First-principles data

barium copper antimonide Ba3Cu2Sb4 [C2/m] by r2SCAN+rVV10 -> energy of formation -0.8 eV/atom
strontium protactinium vanadium oxide Sr3PaV2O9 [P1] by r2SCAN+U -> energy of formation -3.2 eV/atom
CrTiVO6 [P42nm] by r2SCAN+U -> energy of formation -2.6 eV/atom
CsAgH2I4 [I222] by r2SCAN+rVV10 -> energy of formation -0.5 eV/atom
cesium indium tungsten oxide Cs2InW3O12 [R-3m] by r2SCAN meta-GGA -> energy of formation -2.2 eV/atom
La-Mg-Pd-Ga compound LaMg2Pd2Ga2 [R-3m] by r2SCAN meta-GGA -> energy of formation -0.7 eV/atom
Y-Ag-Zn compound Y3Ag3Zn2 [P-62m] by r2SCAN meta-GGA -> energy of formation -0.3 eV/atom
vanadium chromium gallium nitride VCrGaN [P-3m1] by r2SCAN meta-GGA -> energy of formation -0.7 eV/atom
Fe-Ir-Pt compound FeIrPt2 [Cmmm] by r2SCAN meta-GGA -> energy of formation -0.2 eV/atom
yttrium bismuth arsenide Y4BiAs3 [P63/mmc] by r2SCAN+rVV10 -> energy of formation -1.6 eV/atom
Mg-Ti-Rh compound MgTiRh2 [Fm-3m] by r2SCAN meta-GGA -> energy of formation -0.8 eV/atom
calcium copper iridium oxide Ca5Cu2Ir2O12 [P1] by r2SCAN+U -> energy of formation -2.0 eV/atom
C15H13NO [Cc] by r2SCAN+rVV10 -> energy of formation -0.1 eV/atom
Zr-Zn-Al compound Zr3Zn4Al2 [C2/m] by r2SCAN meta-GGA -> energy of formation -0.5 eV/atom
Sm6US12 [R-3] by r2SCAN+rVV10 -> energy of formation -2.2 eV/atom
thorium chromium carbide Th2Cr2C3 [C2/m] by r2SCAN meta-GGA -> energy of formation -0.2 eV/atom
potassium gadolinium chloride K3GdCl6 [P21/c] by r2SCAN+rVV10 -> energy of formation -2.5 eV/atom
Y3MgNi8 [R3m] by r2SCAN meta-GGA -> energy of formation -0.4 eV/atom
Sc2Fe2GeSiC [Cm] by r2SCAN meta-GGA -> energy of formation -0.6 eV/atom
Ba-Sn-Bi compound BaSn2Bi [Cmcm] by r2SCAN+rVV10 -> energy of formation -0.5 eV/atom
Er(BH4)3 [Fm-3c] by r2SCAN meta-GGA -> energy of formation -0.3 eV/atom
CsAlSbH [R3m] by r2SCAN+rVV10 -> energy of formation -0.5 eV/atom
La2MnVS6 [P21/c] by r2SCAN meta-GGA -> energy of formation -1.8 eV/atom
thallium calcium nickel fluoride Tl3CaNi2F9 [P-3m1] by r2SCAN+U -> energy of formation -2.6 eV/atom